Calculated properties

At the GGA-PBEsol level, W2S5O (space group #139) (remark: doubtful: the cell and its end members may not have kept one structure) shows a formation energy referenced to the Pm-3m phases of WO3 and WS3 of 42.22 meV atom⁻¹.